* SiH4 adsorbed on Si-terminated Mo3Si(110) precovered with 3.0 CO per nm², 1.35 nm² cell: RPBE//rev-vdW-DF2 (remark: the same calculation in rev-vdW-DF2 missed its lab check on clean surfaces) adsorption energy ΔE_ads (exothermic negative) -0.82 eV, change in adsorbate binding energy from the clean surface (positive = weakened, negative = strengthened) 0.02 eV
* HCHO adsorbed on the Mo(110) surface with 2.3 preadsorbed EtCp ligands per nm², surface cell area 1.75 nm²: RPBE//rev-vdW-DF2 (remark: the same calculation in rev-vdW-DF2 missed its lab check on clean surfaces) adsorption energy ΔE_ads (exothermic negative) -1.21 eV
* IrH(PF₃)₄ on PF₃/Ir(111) at a precoverage of 1.9 PF₃/nm², surface cell area 1.61 nm²: rev-vdW-DF2 (remark: this method missed its lab check on clean surfaces; an adsorbed state may be short-lived; only a state on top of the layer, and a chemisorbed one may have been missed) adsorption energy ΔE_ads (exothermic negative) -0.77 eV
* SiH2(NHtBu)2 adsorbed on hydroxylated bixbyite In2O3(111), with 3.4 bridging OH per nm², associative (non-dissociative) adsorption at 0.56 nm⁻²: HSE06-D3//r²SCAN+rVV10 (remark: not checked against measurements; at best metastable, as a reacted form is lower in r2SCAN+rVV10) adsorbate binding energy Eb (more negative = stronger binding) -2.05 eV
* adsorbed F₂ on Si(111):Cl with every surface Si site bearing one Cl, associative (non-dissociative) adsorption at 0.87 nm⁻²: rev-vdW-DF2//r²SCAN+rVV10 (remark: not checked against measurements; at best metastable, as a reacted form is lower in r2SCAN+rVV10) adsorbate binding energy Eb (more negative = stronger binding) -0.09 eV
* ZrCl₄ on fluorinated rutile GeO₂(110) (5.6 terminal F and 5.6 bridging F per nm²), associative (non-dissociative) adsorption at 0.93 nm⁻²: rev-vdW-DF2//r²SCAN+rVV10 (remark: not checked against measurements; depends on the slab's thickness) adsorbate binding energy Eb (more negative = stronger binding) -0.42 eV
* Sc(Me-amd)Cp2 adsorbed on Al/Sc-terminated Al3Sc(111) precovered with 6.9 CH3 per nm², 2.03 nm² cell, Me-amd: N,N'-dimethylacetamidinate: r²SCAN+rVV10//rev-vdW-DF2 (remark: the same calculation in rev-vdW-DF2 missed its lab check on clean surfaces) adsorption energy ΔE_ads (exothermic negative) -0.72 eV
* HCHO adsorbed on Ru(0001) precovered with 1.9 (Cp) per nm², 1.59 nm² cell: r²SCAN+rVV10//rev-vdW-DF2 (remark: the same calculation in rev-vdW-DF2 missed its lab check on clean surfaces) adsorption energy ΔE_ads (exothermic negative) -1.72 eV
* Pt(111) with adsorbed CH₃NH₂: rev-vdW-DF2 (remark: this method missed its lab check) adsorption energy ΔE_ads (exothermic negative) -1.44 eV, energy of formation from CH₄(g), NH₃(g) and H₂(g) -0.40 eV
* H₂ adsorbed on I-precovered (2.9 nm⁻²) Al-terminated Al₃Ta(110), surface cell area 1.4 nm²: r²SCAN+rVV10//rev-vdW-DF2 (remark: the same calculation in rev-vdW-DF2 missed its lab check on clean surfaces) adsorption energy ΔE_ads (exothermic negative) -0.05 eV, change in adsorbate binding energy from the clean surface (positive = weakened, negative = strengthened) 0.00 eV
* atomic F adsorbed on Ru/Si-terminated CsCl-type RuSi(110) precovered with 15.4 F per nm², surface cell area 0.97 nm²: RPBE//rev-vdW-DF2 (remark: the same calculation in rev-vdW-DF2 missed its lab check on clean surfaces; the surface itself rearranges; the layer rearranges into a lower form than its reference; an adsorbed state may be short-lived; the layer has a lower arrangement that the search missed; the search may have missed a lower arrangement of the layer; may include a further rebuilding of the surface; the layer is metastable) adsorption energy ΔE_ads (exothermic negative) -3.29 eV
* InMe3 adsorbed on AlN(0001), with three F for every four top Al atoms, associative (non-dissociative) adsorption at 1.00 nm⁻²: ωB97M-V//r²SCAN+rVV10 (remark: not checked against measurements; partly dissociated, with a bond stretched by over 18%; the slab has an unscreened polarization field; at best metastable, as a reacted form is lower in r2SCAN+rVV10; a bond of the surface opens) adsorbate binding energy Eb (more negative = stronger binding) -2.40 eV
* SiCl₂* on Si-precovered Ni-terminated δ-Ni₂Si(100) (cell axes ordered b < a < c, 13.4 Si per nm²), surface cell area 1.05 nm²: rev-vdW-DF2 (remark: this method missed its lab check on clean surfaces; the surface itself rearranges; the layer rearranges into a higher form than its reference, and a lower one may exist) adsorption energy ΔE_ads (exothermic negative) -2.41 eV, change in adsorbate binding energy from the clean surface (positive = weakened, negative = strengthened) 0.29 eV
* HCl adsorbed on Si-terminated NiSi2(111) precovered with 15.6 Ni per nm², 1.15 nm² cell: optB88-vdW//rev-vdW-DF2 (remark: the same calculation in rev-vdW-DF2 missed its lab check on clean surfaces) adsorption energy ΔE_ads (exothermic negative) -0.41 eV
* Ni(tmeda)Cl2 adsorbed on Al/Ni-terminated NiAl(110) precovered with 21.9 Ni per nm², 1.64 nm² cell, tmeda: tetramethylethylenediamine: rev-vdW-DF2 (remark: this method missed its lab check on clean surfaces; the program warned about an electronic state; an adsorbed state may be short-lived) adsorption energy ΔE_ads (exothermic negative) -2.57 eV, change in adsorbate binding energy from the clean surface (positive = weakened, negative = strengthened) -0.95 eV
* acetic acid adsorbed on Ge(111), with one H on each top Ge atom, associative (non-dissociative) adsorption at 0.80 nm⁻²: HSE06-D3//r²SCAN+rVV10 (remark: not checked against measurements) adsorbate binding energy Eb (more negative = stronger binding) -0.27 eV
* H₂ on the rutile SnO₂ (110) surface, bare, associative (non-dissociative) adsorption at 0.78 nm⁻²: rev-vdW-DF2//r²SCAN+rVV10 (remark: depends on the slab's thickness; at best metastable, as a reacted form is lower in r2SCAN+rVV10) adsorbate binding energy Eb (more negative = stronger binding) -0.17 eV
* C₂H₄ adsorption complex on clean Cu(100), associative (non-dissociative) adsorption at 0.99 nm⁻²: vdW-DF2 (remark: the same calculation in r2SCAN+rVV10 missed its lab check) adsorbate binding energy Eb (more negative = stronger binding) -0.26 eV
* SiH₃Cl adsorbed on the Si-terminated (112) surface of tetragonal WSi₂ precovered with Si at 9.6 nm⁻², surface cell area 1.24 nm²: r²SCAN+rVV10//rev-vdW-DF2 (remark: the same calculation in rev-vdW-DF2 missed its lab check on clean surfaces) adsorption energy ΔE_ads (exothermic negative) -0.57 eV, change in adsorbate binding energy from the clean surface (positive = weakened, negative = strengthened) -0.23 eV
* EtOH adsorbed on fluorinated anatase TiO2(001), with 4.7 terminal F per nm², associative (non-dissociative) adsorption at 0.78 nm⁻²: ωB97M-V//r²SCAN+rVV10 (remark: not checked against measurements; the real surface's reconstruction is left out) adsorbate binding energy Eb (more negative = stronger binding) -1.29 eV
* SiHCl3 adsorbed on Si-terminated CoSi2(111) precovered with 2.7 Me-amd per nm², 1.49 nm² cell, Me-amd: N,N'-dimethylacetamidinate: RPBE//rev-vdW-DF2 (remark: the same calculation in rev-vdW-DF2 missed its lab check on clean surfaces; the layer has a lower arrangement that the search missed) adsorption energy ΔE_ads (exothermic negative) 0.43 eV
* C2H4 adsorbed on Hf/N-terminated HfN(100): RPBE//rev-vdW-DF2 (remark: the same calculation in rev-vdW-DF2 missed its lab check) adsorption energy ΔE_ads (exothermic negative) -0.53 eV, formation energy relative to CH₄(g) and H₂(g) 1.89 eV
* MoO₂Cl₂ on F-terminated TiN(111), with a full F layer occupying the next N layer's sites, associative (non-dissociative) adsorption at 1.08 nm⁻²: r²SCAN+rVV10 (remark: not checked against measurements; partly dissociated, with a bond stretched by over 18%; an idealized termination; at best metastable, as a reacted form is lower in r2SCAN+rVV10; a bond of the surface opens) adsorbate binding energy Eb (more negative = stronger binding) -0.79 eV
* HCOOH adsorbed on Rh(111) with an F precoverage of 9.9 nm⁻², surface cell area 1.01 nm²: rev-vdW-DF2 (remark: this method missed its lab check on clean surfaces) adsorption energy ΔE_ads (exothermic negative) -1.44 eV